{"compound": "bilayer of GaSe-type Ga2SSe (Se-Ga-Ga-S from the bottom) on HfS2 in AbC BaaB stacking", "system": "sites lettered from the bottom, anions in capitals, strained to a common lattice", "method": "rev-vdW-DF2 with spin-orbit coupling", "remark": "not checked against measurements", "computed band gap [eV]": 0.62}
{"compound": "single-layer NbOI2-type TaOClBr with Cl up and Br down", "system": "relaxed from a polar start", "method": "PBEsol with spin-orbit coupling", "remark": "not checked against measurements; it has no polar well", "computed band gap [eV]": 0.81}
{"compound": "Sc-doped m-Hf0.75Zr0.25O2 (P21/c), 12.5 cat% Sc, with 3.12% compensating O vacancies", "system": "stress-free, one quasi-random Hf21Zr7Sc4O62 cell", "method": "DFT (LDA)", "remark": "not checked against measurements", "computed band gap (counting any defect levels) [eV]": 3.50}
{"compound": "(B, Gd)-codoped w-AlN with B on 12.5% and Gd on 12.5% of cation sites", "system": "stress-free, one quasi-random Al36B6Gd6N48 cell", "method": "HSE06 on r2SCAN+rVV10 geometries", "remark": "this method missed its lab check; 4f levels left out", "computed band gap (counting any defect levels) [eV]": 3.79}
{"compound": "polar orthorhombic (Pca21) Hf0.25Zr0.75O2 with Sc on 6.25% of the cation sites and compensating vacancies on 1.56% of the O sites", "system": "stress-free, one quasi-random Zr23Hf7Sc2O63 cell", "method": "HSE06 on r2SCAN+rVV10 geometries", "remark": "not checked against measurements", "computed band gap (counting any defect levels) [eV]": 5.01}
{"compound": "Ca-substituted SrZrO3 perovskite (1 Ca replacing Zr, 1 O vacancy, 8-f.u. cell)", "system": "lowest arrangement found, stress-free, space group P1", "method": "DFT (LDA)", "remark": "not checked against measurements", "computed band gap [eV]": 2.74}
{"compound": "single-layer NbOI2-type TaOFCl with F up and Cl down", "system": "relaxed from a polar start", "method": "DFT (PBEsol)", "remark": "not checked against measurements; it has no polar well", "computed band gap [eV]": 0.44}
{"compound": "monolayer GaS supported by a polar CuGaP2Se6 monolayer", "system": "√3×√3 on 1×1 cells, rotated by 30°, the polar layer strained to fit, the polar layer's dipole away from GaS, which lies on its side without the Cu", "method": "HSE06 on r2SCAN+rVV10 geometries", "remark": "not checked against measurements", "computed band gap [eV]": 1.97}
{"compound": "Hf0.5Zr0.5O2 in the polar orthorhombic Pca2_1 structure with La replacing 6.25% of the cations and O vacancies on 1.56% (compensating) and 1.56% (uncompensated) of the O sites", "system": "stress-free, one quasi-random Hf15Zr15La2O62 cell, uniform polarization reversal with the polar and spacer layers swapping roles", "method": "HSE06 on r2SCAN+rVV10 geometries", "computed band gap (at the transition state) [eV]": 1.68}
{"compound": "layered hexagonal ZnS doped with 25 cat% Ca, held flat", "system": "stress-free, one quasi-random Zn36Ca12S48 cell", "method": "r2SCAN+rVV10", "remark": "the same calculation in HSE06 missed its lab check", "computed band gap (counting any defect levels) [eV]": 2.17}
{"compound": "HfO2 in the polar orthorhombic Pca2_1 structure with La replacing 6.25% of the cations and O vacancies on 1.56% (compensating) and 1.56% (uncompensated) of the O sites", "system": "stress-free, one quasi-random Hf30La2O62 cell, uniform polarization reversal with oxygen crossing the cation planes, through Pbcm", "method": "HSE06 on r2SCAN+rVV10 geometries", "remark": "an electronic state is unsure; a structure wasn't relaxed in its final electronic state", "computed band gap (at the transition state) [eV]": 1.86}
{"compound": "(Mg, W):Hf0.5Zr0.5O2, antipolar orthorhombic Pbca, Mg/(all cations) = 6.25%, W/(all cations) = 6.25%", "system": "stress-free, one quasi-random Hf14Zr14Mg2W2O64 cell", "method": "DFT (LDA)", "remark": "not checked against measurements", "computed band gap (counting any defect levels) [eV]": 2.57}